First-principles data

rhombohedral CoPbC2O6 (R-3m, rhombohedral) | optB88-vdW (remark: doubtful: it includes the strain energy of another functional's geometry) | formation energy -1.3 eV atom⁻¹
MgSiO3 (P21/c), +1% biaxial strain in the (100) plane | optB86b-vdW | average electron effective mass 0.44 m_e